{"formula": "Ru3RhAl4", "sg": "P4/mmm", "case": "Cd_Al defect (next to 4 Rh and 4 Ru), sublattice concentration 1/16", "xc": "r²SCAN+SOC", "DOS within ~0.4 eV of E_F [states/eV per atom]": 0.588}
{"formula": "La4SbSe2S", "sg": "Imma", "case": "(110) slab, 15.2 Å thick film", "xc": "HISS", "calculated band gap [eV]": 0.00}